First-principles data

- V_Sn in free-standing monolayer SnS (puckered): HSE06 hybrid DFT (remark: such values missed their lab check) transition level above valence band (0/-2) 1.18 eV, transition level below conduction band (0/-2) 1.05 eV, transition level relative to the vacuum level (0/-2) -4.03 eV
- vacancy of Cl in free-standing monolayer ZrNCl (β): HSE06 hybrid DFT (remark: a shallow level, mostly set by the cell's size; depends on the cell's size; such values missed their lab check) transition level above valence band (+1/0) 2.49 eV, transition level below conduction band (+1/0) 0.40 eV, transition level relative to the vacuum level (+1/0) -4.94 eV
- ScAl₇N₈ in Cm, Ge_Al, ordered compound, not a random alloy, Wyckoff site 2a, 4 × N at d_avg = 1.91 Å: HSE06 hybrid DFT (remark: a charge may not be stable; the host's gap may be too narrow; this method missed its lab check) transition level above valence band (-1/-3) 5.31 eV, transition level below conduction band (-1/-3) 0.07 eV
- β-Si3N4 in P63/m, P on Si's site next to interstitial H, in its lowest form at each charge: DD-r2SCAN (remark: the pair may not be bound; not checked against measurements) transition level above valence band (+2/0) 2.87 eV, pressure coefficient of the transition level's height above the valence band (+2/0) 9 meV/GPa, pressure coefficient of the transition level's depth below the conduction band (+2/0) 5 meV/GPa
- monoclinic HfO₂, W_Hf, global-minimum configuration found for each charge state: DD-r2SCAN (remark: not checked against measurements) transition level above valence band (+1/0) 3.80 eV, pressure coefficient of the transition level's height above the valence band (+1/0) 17 meV/GPa, pressure coefficient of the transition level's depth below the conduction band (+1/0) -9 meV/GPa
- cubic SrTiO3 in Pm-3m, P on O's site: r2SCAN with HSE06 band edges (remark: the host's gap is unsure; this method missed its lab check) transition level above valence band (+3/-1) 2.65 eV, transition level below conduction band (+3/-1) 0.68 eV
- substitutional P on the S site in freestanding 1T-ZrS₂ monolayer: dielectric-dependent range-separated hybrid r2SCAN (remark: such values missed their lab check) transition level above valence band (+2/+1) 0.81 eV, transition level below conduction band (+2/+1) 2.05 eV, transition level relative to the vacuum level (+2/+1) -6.70 eV, transition level above valence band (+1/-1) 1.22 eV, transition level below conduction band (+1/-1) 1.64 eV, transition level relative to the vacuum level (+1/-1) -6.29 eV
- B_Se in free-standing monolayer 2H-WSe₂: dielectric-dependent range-separated hybrid r2SCAN (remark: such values missed their lab check) transition level above valence band (+1/0) 0.18 eV, transition level below conduction band (+1/0) 2.40 eV, transition level relative to the vacuum level (+1/0) -5.59 eV, transition level above valence band (0/-1) 1.03 eV, transition level below conduction band (0/-1) 1.55 eV, transition level relative to the vacuum level (0/-1) -4.74 eV
- ZnInGaO₄ in R3m, Si_Zn: HSE06 + a hydrogenic model with r2SCAN's band mass (remark: the host's gap may be too narrow) transition level above valence band (+2/+1) 2.93 eV, transition level below conduction band (+2/+1) 0.11 eV, transition level above valence band (+1/0) 3.01 eV, transition level below conduction band (+1/0) 0.03 eV
- GaN, K_Ga, global-minimum configuration found for each charge state: HSE06 hybrid DFT (remark: not checked against measurements) transition level above valence band (-1/-2) 1.62 eV, pressure coefficient of the transition level's height above the valence band (-1/-2) 4 meV/GPa, pressure coefficient of the transition level's depth below the conduction band (-1/-2) 34 meV/GPa
- interstitial Sn inside the layer in free-standing monolayer 1T-SnS2: dielectric-dependent range-separated hybrid r2SCAN (remark: the same atoms are lower as another defect; such values missed their lab check) transition level above valence band (+2/+1) 1.81 eV, transition level below conduction band (+2/+1) 1.77 eV, transition level relative to the vacuum level (+2/+1) -6.21 eV, transition level above valence band (+1/0) 2.19 eV, transition level below conduction band (+1/0) 1.39 eV, transition level relative to the vacuum level (+1/0) -5.83 eV
- ZnO, (Na_Zn–v_O) defect complex, global-minimum configuration found for each charge state: r2SCAN meta-GGA (remark: not checked against measurements) transition level above valence band (+1/-1) 1.21 eV, pressure coefficient of the transition level's height above the valence band (+1/-1) -57 meV/GPa, pressure coefficient of the transition level's depth below the conduction band (+1/-1) 67 meV/GPa
- cubic Y₂O₃ in Ia-3, Sn_Y, Wyckoff 8a site, 6-fold coordinated by O, mean neighbour distance 2.28 Å: DD-RSH-CAM (remark: a charge may not be stable; the carriers may be the host's own; the host's gap may be too wide; this method missed its lab check) transition level above valence band (-1/-2) 6.33 eV, transition level below conduction band (-1/-2) 0.75 eV, transition level above valence band (-2/-3) 6.42 eV, transition level below conduction band (-2/-3) 0.66 eV
- excess Zn atom dissolved in P-doped SiO2 glass with P:Si of 1:8, average of the lowest-energy sites of the cells: DD-PBE0 on r2SCAN geometries (remark: not checked against measurements; the glass is a bond-switching model) transition level above valence band (+2/+1) 5.19 eV, transition level above valence band (+1/0) 5.29 eV
- one additional Co atom in an amorphous borosilicate network with four B atoms per 15 Si atoms, average of the lowest-energy sites of the cells: HSE06 on r2SCAN geometries (remark: not checked against measurements; the glass is a bond-switching model) transition level above valence band (+2/+1) 2.73 eV, transition level above valence band (+1/0) 5.05 eV, transition level above valence band (0/-1) 5.61 eV
- N occupying the oxygen site in amorphous 1:3:2 In-Ga-Zn oxide, O site with Ga–O = 1.84 Å, Zn–O = 1.89 Å and In–O = 2.16 Å before defect formation: HSE06 hybrid DFT (remark: a learned potential made the glass; not checked against measurements, and a related check on crystals missed; one site in one model; may include the glass's own relaxation) transition level above valence band (+1/-1) 1.68 eV